Calculated properties

Crystal & Space group & Case & Functional & Remark & Result \\
\hline
trigonal Al2Ga2N3As & P3m1 & - & hybrid DFT (HSE06) & - & computed VBM–CBM gap 0.00 eV \\
trigonal Sc3MoSn2N2 & P3m1 & - & DFT (PBEsol) & - & incompressibility 132 GPa \\
triclinic Li2Sr2BrCl5 & P1 & - & MACE-MPA-0 (machine-learned potential) & - & formation energy -2.25 eV/atom \\
In3GaSbAs3 & P3m1 & - & DFT (r2SCAN) & - & formation energy -0.30 eV/atom \\
tetragonal NiCuSn4 & P4/mmm & applied [110]–[001] shear of +2.4% & HSE12s & - & computed VBM–CBM gap 0.00 eV \\
tetragonal NaLiBr2 & P4/mmm & - & GW (G0W0 from PBEsol) & - & computed VBM–CBM gap 6.79 eV \\
monoclinic In3GaP2Sb2 & Cm & - & hybrid DFT (HSE06) & - & computed VBM–CBM gap 0.24 eV \\
monoclinic Pt2P3N & P21 & - & DFT (PBEsol) & without LO-TO splitting & maximum zone-center phonon frequency (no LO-TO splitting) 686 cm-1 \\